Crystal & Space group & Case & Method & Substitution energy [eV] \\
\hline
ilmenite-type ZnSiO3 & R-3 & As substituting for Si, 1 in 8 & optPBE-vdW & 5.9 \\
CoNi₇Ge₄ & Pm, no. 6 & nickel-site copper (site 2 of 7), 1/14 substitution & r2SCAN+rVV10 & 0.7 \\
Hf3Ti3C2N4 & P3m1 & W substituting for Hf (site 3 of 3), 1 in 12 & r2SCAN+SOC & 2.8 \\
mitrofanovite Pt₃Te₄ & - & platinum-site scandium (next to 3 Pt and 3 Te), 1/12 substitution & r²SCAN & -1.2 \\